{"compound": "O vacancy near the a-Al2O3/c-In2O3(001) (bixbyite) interface", "system": "4.0 Å into the amorphous Al2O3 from interface 1, at a site bonded to 3 Al, Fermi level at the VBM of bixbyite In2O3, against O2 molecules", "method": "HISS", "remark": "one site in one model; includes a wider rearrangement of the stack; not converged with the cell's size; a lower structure may be missing; not checked against measurements", "E_form(q = +2) [eV]": -2.48}
{"compound": "Ta5N6", "space_group": "No. 193", "system": "Ir-on-N substitution", "method": "PBEsol on r2SCAN geometries", "remark": "not checked against measurements", "solution energy of Ir relative to bulk Ir and N2 [eV]": 4.67}
{"compound": "near-interface V_O, amorphous HfO2 on 1L WSe2", "system": "6.3 Å into the amorphous HfO2 from interface 1, at a site bonded to 3 Hf", "method": "r2SCAN+rVV10", "remark": "one site in one model; one charge is only metastable; the glass itself may hold the carrier; a nearby site is lower; a lower state of another sort isn't counted; includes a wider rearrangement of the stack; not converged with the cell's size; a lower structure may be missing; the same calculation in HSE06 missed its lab check", "defect level (+2/+1) above the valence band edge of monolayer WSe2 [eV]": 1.76, "defect level (+2/0) above the valence band edge of monolayer WSe2 [eV]": 1.82}
{"compound": "Si(100)-(2×1), with one H on each dimer atom, then modified (H replaced by I: 1.7 per nm²)", "system": "recoil ejection of SiI from the surface, kick along the outward normal to the group SiI as a whole, which has 3 Si-Si bonds to the surface and whose Si lies 2.28 Å below the highest atom, 1.18 nm² cell at 0 K, one trajectory after a recoil of 31.24 eV, the departing fragment being the kicked atoms with any ligands that hung on them, less any that have broken away", "method": "r2SCAN molecular dynamics", "force opposing the fragment's departure at 62.64 fs [eV/Å]": 1.61, "force opposing the fragment's departure at 72.18 fs [eV/Å]": 1.40}
{"compound": "Si0.5Ge0.5(100) slab with one Si-bound OH and one Ge-bound H per dimer, alternating between the two sides of the row", "system": "surface Ge atom (bonded to O, 2 Si and Ge; 3.0 Å below the adsorbate-free surface's top heavy atom) beside intact adsorbed RuO4, coverage 0.82 per nm²", "method": "r2SCAN ΔSCF on r2SCAN+rVV10 geometries", "remark": "its lab check passed, but had no case like this; one random arrangement of the alloy; a 3p hole stands in for the 3d one; at best metastable, as a reacted form is lower; a bond of the surface opens", "Ge 3d5/2 core ionization energy (relative to the vacuum level of the surface with no adsorbate, calibrated using one experimental peak) [eV]": 34.27, "Ge 3d5/2 relative binding energy (substrate line set to zero) [eV]": 0.96, "Ge 3d5/2 XPS shift due to initial-state effects, measured from the substrate's own peak [eV]": 0.82, "Ge 3d5/2 core-level shift from the substrate line (final-state part only) [eV]": 0.14}
{"compound": "wurtzite AlN with Sr on 4.17% of the cation sites and Ti on 4.17% of the cation sites", "system": "stress-free, one quasi-random Al44Sr2Ti2N48 cell, lowest unconstrained path found for polarization reversal in 48 formula units", "method": "PBEsol", "remark": "not checked against measurements", "transition-state energy for polarization switching, relative to the initial polar state [meV per formula unit]": 78.6}
{"compound": "PtAl", "space_group": "No. 198", "system": "unsupported 3.1-nm-thick nanosheet with (110) faces, made, 54 atomic layers, both faces Al-terminated and cut 0.65 Å above the next Al/Pt layer", "method": "PBEsol on rescaled r2SCAN geometries", "N(E_F) [states/(eV atom)]": 0.228}
{"compound": "rhombohedral LaAlO3", "space_group": "No. 167", "system": "Si-on-La substitution", "method": "HSE06", "nearest-neighbor Si-O distance (charge state +1) [Å]": 1.71, "off-center displacement of Si (charge state +1) [Å]": 1.27, "nearest-neighbor Si-O distance (charge state -1) [Å]": 1.82, "off-center displacement of Si (charge state -1) [Å]": 0.79}
{"compound": "isolated V adatom on the clean (001) surface of tetragonal β-Mo2N-type W2N", "method": "rev-vdW-DF2", "remark": "the adatom is metastable, as it's lower once it enters or rearranges the surface; functionals disagree on its spin; the surface is metastable, as it has a lower form", "adatom–W bond length (shortest) at the most stable site [Å]": 2.50, "elevation above the unadsorbed surface's outermost atom at the energetically lowest site [Å]": 1.15, "net atomic charge from Bader analysis at the most stable site [e]": 0.40, "abs(m_s) of the adatom from Hirshfeld partitioning, lowest-energy adsorption site [μB]": 0.00}
{"compound": "GaN(0001) with θ(Cl) = 3/4 ML, 1 ML being one per top Ga", "system": "recoil ejection of GaCl from the surface, kick along the outward normal to the group GaCl as a whole with ligands that it shared with its neighbours, which has 3 Ga-N, 1 Ga-Cl and 1 Cl-Ga bonds to the surface and whose Ga lies 2.12 Å below the highest atom, 1.05 nm² cell at 0 K", "method": "r2SCAN", "mean Bader charge ⟨q_Cl⟩ of its bonding partners before the recoil [e]": -0.59, "mean Bader charge ⟨q_Ga⟩ of its bonding partners before the recoil [e]": 1.62, "mean Bader charge ⟨q_N⟩ of its bonding partners before the recoil [e]": -1.57}
{"compound": "HfSiO4", "space_group": "I41/amd", "system": "P on Si's site next to Ti on Hf's site, charge 0, spin 1/2, about C2v symmetry, nucleus: P with 4 O at 1.52 to 1.56 Å, part of the defect, 3.22 Å from the atom with the most spin", "method": "PBEsol on HSE06 geometries", "site spin magnetisation (Voronoi-cell integration) [electrons]": 0.002}
{"compound": "clean α-Al2O3(0001) surface", "system": "band of the antisymmetric Al-O stretch of O bonded to three Al and Hf (mixed with the Al-O stretch of O bonded to three Al and Hf; Hf-O stretch of O bonded to three Al and Hf; the lower in wavenumber of 2 such; one mode per cell) at the reacting site before the step HfCl3* → HfCl2* + Cl* (earlier: HfCl4 dissociates at its bond to Cl), 1.4 nm² cell", "method": "r2SCAN+rVV10", "remark": "such values missed their lab check in r2SCAN+rVV10; other bonds also changed, which the equation doesn't show", "wave number (harmonic) [cm⁻¹]": 761}
{"compound": "amorphous Ga-Zn mixed oxide with a molar Ga-to-Zn ratio of 2:1", "system": "Ga atom (bonded to 4 O at 1.83 to 1.89 Å) (the higher in coupling of 2 such), defect-free, quenched sample 3", "method": "r2SCAN", "remark": "such values missed their lab check; a learned potential made the glass", "NQCC C_Q for Ga-71 [MHz]": -10.4, "EFG asymmetry parameter η": 0.46}
{"compound": "rutile SnO2", "system": "Mg-on-Sn substitution, net spin 1 μB at charge -1 and 0 μB at charge -2", "method": "HISS", "remark": "from an extrapolated curve; such barriers missed their lab check, and real ones can be far lower", "classical activation energy for hole capture at charge -2, from the CC diagram [eV]": 0.06}
{"compound": "substitutional chlorine impurity (Cl_O) in amorphous Ga2O3", "system": "at an O site originally bonded to Ga at 1.81 Å, Ga at 1.89 Å, Ga at 1.90 Å", "method": "HISS", "remark": "a learned potential made the glass; not checked against measurements; one site in one model; includes a lasting rearrangement of the glass", "Fermi level, counted upwards from the conduction band minimum, at which the ion takes two electrons and parts into a neutral O vacancy and a distant ion (charge +1) [eV]": -0.64}
{"compound": "cyclo-[CCHCHCHCH] on Al-terminated Ni2Al3(10-11)", "method": "optB88-vdW//rev-vdW-DF2", "remark": "the same calculation in rev-vdW-DF2 missed its lab check", "E_f (vs. CH4(g), H2(g)) [eV]": 4.68}
{"compound": "cubic Y2O3", "space_group": "No. 206", "system": "Sn-on-Y substitution, on the Y site with 6 O neighbours at a mean 2.28 Å, net spin 1 μB at charge -2 and 0 μB at charge -3", "method": "r2SCAN", "remark": "one charge is never the lowest (negative U); this method missed its lab check", "charge-state transition level (2−/3−) referenced to the VBM [eV]": 4.57, "charge-state transition level (2−/3−) under the CBM [eV]": 0.10}
{"compound": "insertion YCl3(g) + SiF2(g) → Y(SiClF2)Cl2(g)", "method": "ωB97M-V//ωB97X-D3(BJ)", "remark": "this method missed its lab check on transition metals' reaction enthalpies; the bond is only partly broken in the product", "enthalpy change of the reaction at 298 K [kJ/mol]": -64.3, "ΔG_r at 1 bar and 100 °C [kJ/mol]": -6.0, "ΔG_r at 1 bar and 200 °C [kJ/mol]": 10.2, "ΔG_r at 1 bar and 300 °C [kJ/mol]": 26.3, "ΔG_r at 1 bar and 400 °C [kJ/mol]": 42.2}
{"compound": "gas-phase ligand exchange InF3 + Si(CH3)3(N(CH3)2) → In(N(CH3)2)F2 + SiF(CH3)3", "method": "ωB97M-V//ωB97X-D3(BJ)", "remark": "not checked against measurements", "enthalpy change of the reaction at 298 K [kJ/mol]": -67.6, "ΔG_r at 1 bar and 100 °C [kJ/mol]": -69.0, "ΔG_r at 1 bar and 200 °C [kJ/mol]": -69.0, "ΔG_r at 1 bar and 300 °C [kJ/mol]": -68.9, "ΔG_r at 1 bar and 400 °C [kJ/mol]": -68.8}
{"compound": "amorphous multicomponent oxide with In, Ga and Zn cations in a mole ratio of 10:1:1", "system": "In atom (bonded to 6 O; to 5 O without the defect; 3.32 Å from the defect) at an O vacancy holding one H (charge -1; as H on metal; the missing O was bonded to 2 In and 1 Ga; nearest metals In at 1.6 Å, In at 2.1 Å, Ga at 2.4 Å, Zn at 3.6 Å and In at 3.9 Å)", "method": "HSE06 on r2SCAN geometries", "remark": "such values missed their lab check, which had only other elements; a learned potential made the glass; it may ionize in a larger cell; metals trap two of the electrons, and in HSE06 such forms are almost never as stable as charge +1", "¹¹⁵In NQCC (C_Q) [MHz]": -150}
{"compound": "(101) surface of α-cristobalite SiO2 with a single-silanol density of 4.9 nm⁻²", "system": "O atom (in ClHOSb; bonded to H and Sb; accepting an H bond from O, donating an H bond to O) of the adsorbed product of the step O-SbCl2* + H2O → O-SbCl(OH)* + HCl (earlier: SbCl3 binds at O-H and loses Cl as HCl), coverage 0.61 per nm²", "method": "r2SCAN on r2SCAN+rVV10 geometries", "remark": "the product may have lower forms; less sure, as electrons probably drifted into a level that the hole pulls down", "Bader atomic charge q(O) in the core-hole final state, hole charge counted [e]": -0.80, "ΔN_Bader of the adsorbate (core-hole state minus ground state, overestimates charge transfer)": 0.16}
{"compound": "e + YCl2(NiPr2) → YCl(NiPr2)⁻ + Cl (gas-phase dissociative attachment, rearranged anion)", "method": "ωB97M-V//ωB97X-D3(BJ)", "remark": "not checked against measurements", "thermodynamic threshold energy at 0 K [eV]": 4.56}
{"compound": "substrate-free ultrathin film of anatase-type TiO2 (parent space group I41/amd, (101) orientation, 6 cation layers)", "system": "2×1 cell, bare, doped with 2 Y for Ti and 1 O vacancy per 39 Å² cell, dopants in the middle layers", "method": "one-shot HSE06 on r2SCAN+rVV10 orbitals and geometries", "remark": "not checked against measurements; one-shot gaps come out too wide in this compound; the k-mesh can miss a band edge", "electron affinity χ on the side with the higher vacuum level [eV]": 4.02, "electron affinity of the surface with the lower vacuum level [eV]": 3.84, "calculated energy band gap (counting any surface states) [eV]": 4.37}
{"compound": "gaseous GaH(OiPr)", "system": "name: hydrido(isopropoxo)gallium", "method": "binary-encounter-Bethe (BEB) theory on G0W0 levels//ωB97X-D3(BJ)", "remark": "not checked against measurements", "incident electron energy at maximum ionization cross section [eV]": 76}